DFT results

| compound | symmetry | system | functional | min. optical phonon freq. at Γ (imag. as negative) [cm^-1] |
|---|---|---|---|---|
| WS2 | P63/mmc | +2% uniaxial strain along [11-20] | PET-OMAD-S+D3(BJ) (machine-learned potential) | 32.71 |